[rev-vdW-DF2] reaction Mo((CH3)3CN)2* + O* → Mo(CH3C(CH2)(CH3)N)((CH3)3CN)* + OH* on Mo(110) (remark: this method puts whole depositions too far uphill; a ligand is bound by another atom than usual): reaction energy (each species adsorbed separately) = 0.42 eV
[PBEsol + Boltzmann transport with a constant relaxation time] SrAg2Ge2 in #139, r2SCAN structure (remark: the same calculation in r2SCAN missed its lab check on Hall coefficients for a constant mean free path; a component's sign depends on the scattering that is assumed): ordinary weak-field Hall coefficient at 295 K (negative if electron-like) (field along a) = -0.433 ×10⁻¹⁰ m³/C, ordinary weak-field Hall coefficient at 295 K (negative if electron-like) (field along c) = -0.775 ×10⁻¹⁰ m³/C, ordinary weak-field Hall coefficient at 295 K (negative if electron-like) (averaged over directions) = -0.547 ×10⁻¹⁰ m³/C